First-principles data

Within DFT-r2SCAN, CoGaSn (I4/mmm) is found to have an elastic constant C<sub>11</sub> of 180 GPa, an elastic constant C<sub>12</sub> of 38.5 GPa, an elastic constant C<sub>13</sub> of 81.8 GPa, an elastic constant C<sub>33</sub> of 228 GPa, an elastic constant C<sub>44</sub> of 68.6 GPa and an elastic constant C<sub>66</sub> of 34.8 GPa.

ordered Hf<sub>2</sub>In<sub>0.5</sub>Al<sub>0.5</sub> (C2/m) was studied in DFT-r2SCAN, where its elastic constant C<sub>11</sub> equals 189 GPa, its elastic constant C<sub>12</sub> equals 62.4 GPa, its elastic constant C<sub>13</sub> equals 66.4 GPa, its elastic constant C<sub>22</sub> equals 198 GPa, its elastic constant C<sub>23</sub> equals 89.2 GPa and its elastic constant C<sub>33</sub> equals 190 GPa.

Within r²SCAN+rVV10, C8H10O8P2U (P21/c) is found to have an elastic constant C<sub>46</sub> of 1.9 GPa.

Within r²SCAN+U, NaLaCoWO6 (P21) is found to have an elastic constant C<sub>46</sub> of -0.9 GPa.